Calculated properties

Ca2TiO4 in Pnma, Al substituting for Ti; r2SCAN with HSE06 band edges (remark: further charges may be stable); number of singly occupied orbitals in the 0 charge state: 1; number of singly occupied orbitals in the -1 charge state: 0.00
Al2Si2O5(OH)4 in Cc; r2SCAN+rVV10; layer exfoliation energy: 34.2 meV Å⁻²; exfoliation energy E_exf: 46 meV/atom; interlayer binding energy without relaxation of the isolated layer: 48.2 meV Å⁻²; vacuum level difference between the two sides of the monolayer: 2.99 eV
BaSiN2 in Cmce, Si self-interstitial, in the growth that favours it most; r2SCAN with HSE06 band edges (remark: further charges may be stable); defect formation energy at mid-gap: 6.07 eV
Hf6Co16Si7 in Fm-3m, (110) surface, ending in 2 Co over 2 Hf and, on the other side, ending in Hf2Co8Si3 over 2 Co; r2SCAN meta-GGA; average surface energy of the two slab faces: 2.47 J m⁻²; tensile surface stress averaged over both faces and all in-plane directions: 1.8 N/m